*CH₃C(CH₂)N + *O → *CH₃C(CH)N + *OH on Mo(111) by RPBE//rev-vdW-DF2 → activation energy relative to the separately adsorbed reactants 0.80 eV